First-principles data

monoclinic Co2Al9 [P21/c]
functional: r²SCAN
total magnetic moment per atom: 0.00 μB/atom

trigonal BaCaSiO4 [P3]
functional: r²SCAN
total magnetic moment per atom: 0.00 μB/atom

InRe7Te8Se8Cl32 [P1]
functional: HSE06+D3
total magnetic moment per atom: 0.00 μB/atom

FeTiN2 [P4/nmm]
functional: r²SCAN
total magnetic moment per atom: 0.00 μB/atom

orthorhombic YPd4HgCd [Cmmm]
functional: r²SCAN
total magnetic moment per atom: 0.00 μB/atom

monoclinic Lu5Bi3S12 [C2]
functional: r²SCAN+rVV10
total magnetic moment per atom: 0.00 μB/atom

tetragonal Mo4CdSnB4 [I-42m]
functional: r²SCAN
total magnetic moment per atom: 0.00 μB/atom

trigonal ordered ZnTe0.25S0.75 [P3m1]
functional: r²SCAN
total magnetic moment per atom: 0.00 μB/atom

rhombohedral Zn4Ti3Ge3O16 [R32]
functional: r²SCAN
total magnetic moment per atom: 0.00 μB/atom

trigonal Al3TiMo6N12 [P312]
functional: r²SCAN
total magnetic moment per atom: 0.00 μB/atom

tetragonal Co3B (tricobalt boride) [I-4]
functional: r²SCAN
total magnetic moment per atom: 1.13 μB/atom
experimental value: Co3B (Fe3C type, Pnma): saturation moment per atom = 0.833 μB

rhombohedral Mg26SnAs18 [R-3m]
functional: r²SCAN+rVV10
total magnetic moment per atom: 0.00 μB/atom

hexagonal MnN (manganese mononitride) [P63/mmc]
functional: r²SCAN
total magnetic moment per atom: 0.00 μB/atom

monoclinic ScGeTe3 [P21/m]
functional: r²SCAN+rVV10
total magnetic moment per atom: 0.00 μB/atom

monoclinic Ta4Ni3P4 [Pm]
functional: r²SCAN
total magnetic moment per atom: 0.00 μB/atom

tetragonal Pt5Cd3 [P4/mmm]
functional: BEEF-vdW
total magnetic moment per atom: 0.00 μB/atom

cubic CsInRu(CN)6 [F-43m]
functional: r²SCAN
total magnetic moment per atom: 0.00 μB/atom

monoclinic Ca7Sc2O10 [C2/m]
functional: r²SCAN
total magnetic moment per atom: 0.00 μB/atom

triclinic Lu4Zr3O12 [P-1]
functional: r²SCAN
total magnetic moment per atom: 0.00 μB/atom

Pt5Ge [P-3m1]
functional: r²SCAN+rVV10
total magnetic moment per atom: 0.00 μB/atom

cubic LaCu4Ag [F-43m]
functional: r²SCAN
total magnetic moment per atom: 0.00 μB/atom

rhombohedral Ba3Cr2S6 [R-3c]
functional: r²SCAN
total magnetic moment per atom: 0.00 μB/atom

orthorhombic CdZn2O3 [Cmc21]
functional: r²SCAN+rVV10
total magnetic moment per atom: 0.00 μB/atom

WOs2Ir [Cmcm]
functional: r²SCAN
total magnetic moment per atom: 0.00 μB/atom